Calculations on Cs4 O4 Sn1 [C2/c, no. 15] with DFT (PBE) yield a Cs-site bond distance averaged over the first neighbor shell of 3.136 angstrom.